First-principles data

| formula | symmetry | method | result |
|---|---|---|---|
| C26H22N4O6 | P-1 | r2SCAN+rVV10 | C11 26.1 GPa; C12 13.9 GPa; C13 8.6 GPa; C22 32.4 GPa; C23 14.6 GPa; C33 30.1 GPa |
| FeZn2Al | I4/mmm | r2SCAN meta-GGA | wavelength at the reflectance minimum 670 nm; R_min at the reflectivity dip 52 % |